CHNC adsorbed on Rh(111); RPBE//rev-vdW-DF2 (remark: the same calculation in rev-vdW-DF2 missed its lab check); formation energy relative to CH4(g), NH3(g) and H2(g) 4.55 eV
gas-phase reaction TaCl5(PH3) → TaCl5 + PH3; a collision-limit estimate on PBE0-D3(BJ) (remark: not checked against measurements); log10 k∞ (s⁻¹), upper bound, 200 °C 10.2; log10 k∞ (s⁻¹), upper bound, 300 °C 11.4; log10 k∞ (s⁻¹), upper bound, 400 °C 12.3
SiO2 on 4H-SiC(11-20), Si atom (bonded to 1 F at 1.58 Å and 3 C at 1.83 to 1.87 Å; bonded to the added F; 0.7 Å into the 4H-SiC from the interface) at a Si dangling bond (backed by three C) with added F (charge +1; spin moment 1 μB; at the interface) in a stack; r2SCAN ΔSCF on HSE06 geometries (remark: atoms' shifts narrowly missed their lab check; one small model of the interface; the mean of any spin-split line; includes a wider rearrangement of the stack; the frozen core made Si's shifts 12% too large in test molecules); EB(Si 2p, with defect) − EB(Si 2p, same atom without defect) 1.45 eV
β-Si3N4(0001) with 6.0 NH2 and 6.0 NH per nm², etch step (*N)2(*NH)Si(OCH3) + H2O(g) → (*N)2Si(OCH3)(OH)···*NH2 (H2O adding across the Si-N back bond (to *NH)), 1.50 nm² cell; r2SCAN+rVV10; equilibrium length of the product's new Si-O bond 1.73 Å; equilibrium length of the product's new N-H bond 1.03 Å